Computed values

[DFT-r2SCAN] Sc2MgSi2 (P4/mbm): scandium electric field gradient (Vzz) = 1.49 ×10²¹ V/m², ηQ(Sc) = 0.73, size of the Sc NMR quadrupolar coupling CQ = 7.93 MHz, highest pure quadrupole resonance frequency of scandium = 1.60 MHz, magnesium electric field gradient (Vzz) = -0.05 ×10²¹ V/m², ηQ(Mg) = 0.00
[DFT-r2SCAN] Sc2CrC2 (C2/m): average QTAIM charge of Sc = 1.65 e, average QTAIM charge of Cr = 0.56 e, average QTAIM charge of C = -1.93 e
[DFT-r2SCAN] Sc2Ag3Zn4 (P-3m1): product of resistivity and electron mean free path along the least favourable axis = 23.0 ×10⁻¹⁶ Ω m²
[r2SCAN+rVV10 shifted to the HSE06 gap] C14H10MnN6Ni (C2/m): refractive index nb at 589 nm = 1.70, n (λ = 589 nm, E nearly ⊥ bc) = 1.73, n at 589 nm along the indicatrix axis 8° from the crystallographic c axis = 1.89
[r2SCAN+rVV10] Ga3Se4 (P-43m): formation energy = -0.5 eV atom⁻¹
[r2SCAN+rVV10] CuSn2Sb3 (Cc): stiffness matrix element C46 = -6.4 GPa
[DFT-r2SCAN] Fe4Rh5Pd2 (C2/m): volume magnetization μ0M = 1.46 T, spin polarization of the density of states at the Fermi level = -61 %
[DFT-r2SCAN] Mg2Ag3Al (Cmcm): unscreened plasma frequency = 7.05 eV, rms electron group velocity at EF = 11.3 ×10⁵ m/s, ρλ = 11.6 ×10⁻¹⁶ Ω m², smallest principal plasma frequency = 6.68 eV, Drude plasma energy (maximum over directions) = 7.72 eV, ρ × λ (best axis) = 10.5 ×10⁻¹⁶ Ω m²
[DFT-r2SCAN] Cu2Sb3 (R-3c): absorptive part of the interband relative permittivity at 0.5 eV = 119, absorptive part of the interband relative permittivity at 0.75 eV = 108, absorptive part of the interband relative permittivity at 1 eV = 78, absorptive part of the interband relative permittivity at 1.25 eV = 59, absorptive part of the interband relative permittivity at 1.5 eV = 44, absorptive part of the interband relative permittivity at 2 eV = 21
[r2SCAN+rVV10] BaGeSe3 (C2/m): bulk elastic modulus = 31 GPa
[r2SCAN+rVV10] Ba4SbBr3 (P2/c): shortest Ba–Sb distance = 3.33 Å, shortest Ba–Br distance = 3.34 Å
[r2SCAN+rVV10] RbSrSbCl6 (P312): size of the Sr NMR quadrupolar coupling CQ = 18.0 MHz, highest pure quadrupole resonance frequency of strontium = 2.99 MHz, antimony electric field gradient (Vzz) = 0.24 ×10²¹ V/m², ηQ(Sb) = 0.00, size of the Sb NMR quadrupolar coupling CQ = 3.16 MHz, highest pure quadrupole resonance frequency of antimony = 0.948 MHz
[DFT-r2SCAN] GdAlCO (R-3m): shortest Al–O distance = 1.81 Å, shortest Al–C distance = 2.13 Å, shortest Gd–O distance = 2.29 Å, shortest Gd–C distance = 2.60 Å
[DFT-r2SCAN] IrIn5 (I4/mcm): product of resistivity and electron mean free path along the least favourable axis = 26.6 ×10⁻¹⁶ Ω m²
[DFT-r2SCAN] Ba2MgZn (P4/mmm): lightness (L*) = 81, CIE 1976 a* coordinate = -12, CIELAB b* = 5, CIELAB chroma = 13
[DFT-r2SCAN] MoPd3Pt3 (P6_3/m): volume per atom = 15 Å³/atom
[DFT-r2SCAN] KCrSeS (R3m): effective density of states in the valence band at 300 K = 2e+20 cm^-3, energy separation to the next valence band of the same spin = 0.00 eV, energy separation between the spin-up and spin-down valence-band maxima = 0.06 eV
[DFT-r2SCAN] Ca2IrAg (P4/mmm): shortest Ca–Ir distance = 2.94 Å, shortest Ca–Ag distance = 3.21 Å
[DFT-r2SCAN] Ba3Be2O5 (P2_1/c): Ba 5p orbital occupancy per atom = 5.9, normalized first moment of the occupied Ba 5p projected density of states about the VBM = -10.58 eV, O 2p orbital occupancy per atom = 5.3, normalized first moment of the occupied O 2p projected density of states about the VBM = -1.36 eV
[DFT-r2SCAN] SrEuSi2N4 (I-4): energy separation between the spin-up and spin-down valence band maxima = 2.13 eV, opposite-spin CBM relative to the overall CBM = 0.48 eV
[DFT-r2SCAN] matlockite-type SrClF (P4/nmm): Cl 3p orbital occupancy per atom = 5.8, normalized first moment of the occupied Cl 3p projected density of states about the VBM = -0.76 eV, F 2p orbital occupancy per atom = 5.8, normalized first moment of the occupied F 2p projected density of states about the VBM = -2.43 eV
[DFT-r2SCAN] Ta2V3C4 (C2/m): partial DOS of Ta 5d states at EF per eV and Ta atom = 0.48, partial DOS of V 3d states at EF per eV and V atom = 0.74, partial DOS of C 2p states at EF per eV and C atom = 0.091
[r2SCAN+rVV10] Y8BTe3Se3 (R-3m): ε1 at 633 nm = -0.35, imaginary part of the dielectric constant at a wavelength of 633 nm = 7.6
[DFT-r2SCAN] YV2Ge2 (I4/mmm): bulk elastic modulus = 103 GPa
[r2SCAN+U shifted to the HSE06 gap] Fe4OF6 (P42/nmc): photon energy hν at the 1 per micron onset of direct absorption = 3.82 eV, calculated onset energy in excess of the band gap Eg = 0.71 eV, photon energy hν at the 10 per micron onset of direct absorption = 5.21 eV, coefficient of direct absorption for 589 nm light = 0.00 per μm, theoretical maximum power conversion efficiency of a 0.5 μm thick solar cell from direct absorption = 0.4 %
[r2SCAN+U+rVV10] KCrBrCl2 (P4/mmm): Cr magnetic moment = 3.54 Bohr magnetons
[DFT-r2SCAN] FePd6 (C2/m): formation energy = -0.1 eV atom⁻¹
[r2SCAN+rVV10] RbYbBr3 (Pnma): Rb 4p orbital occupancy per atom = 6.0, normalized first moment of the occupied Rb 4p projected density of states about the VBM = -13.09 eV, Yb 5d orbital occupancy per atom = 1.0, normalized first moment of the occupied Yb 5d projected density of states about the VBM = -5.59 eV, Yb 4f orbital occupancy per atom = 14, normalized first moment of the occupied Yb 4f projected density of states about the VBM = -0.07 eV
[DFT-r2SCAN] ZrZnInGa (Pmmm): partial DOS of Zr 4d states at EF per eV and Zr atom = 0.57, partial DOS of Zn 3d states at EF per eV and Zn atom = 0.008, partial DOS of In 5s states at EF per eV and In atom = 0.029, partial DOS of In 5p states at EF per eV and In atom = 0.15, partial DOS of Ga 4s states at EF per eV and Ga atom = 0.047, partial DOS of Ga 4p states at EF per eV and Ga atom = 0.13
[DFT-r2SCAN] TaV4Sb4 (I4/m): magnitude of the V spin magnetic moment with spin-orbit coupling = 1.46 Bohr magnetons
[DFT-r2SCAN] K3Sb(NO3)3F3 (Cmc2_1): dE_g/dP = -59.8 meV/GPa, calculated hydrostatic deformation potential of the gap (dE_g/dlnV) = 1.12 eV, incompressibility K = 18.7 GPa
[DFT-r2SCAN] La5Zr3N8 (R-3m): G = 100 GPa, elastic modulus = 252 GPa, Poisson ratio (ν) = 0.26, density ρ = 7.21 g/cm3, incompressibility K = 171 GPa, universal elastic anisotropy (AU) = 0.03